Computed values

Crystal & Space group & Method & Modulus of the Np atomic spin moment with SO coupling [μ_B] \\
\hline
K₃NpMo₂O₁₀ & P-1, No. 2 & r²SCAN+U & 1.46 \\